Simulation summary

formula & space group & system & functional & remark & ⁵⁵Mn A-tensor principal component (smallest in magnitude) [MHz] & ⁵⁵Mn principal hyperfine coupling constant of intermediate magnitude [MHz] & A(⁵⁵Mn) principal value of largest magnitude [MHz] & core-polarization (CP) term of the ⁵⁵Mn isotropic HFCC [MHz] \\
\hline
wurtzite GaN & P63mc & Mn on Ga's site next to interstitial N, charge 0, spin 5/2, about C1 symmetry, nucleus: Mn with 5 N at 1.89 to 2.07 Å, part of the defect and with the most spin & HSE06 & transition-metal guests' couplings missed their lab check; a state with opposed spins is lower; not HSE06's ground state; the orbital term is left out, and may be large & -57.5 & -85.3 & -124 & -191 \\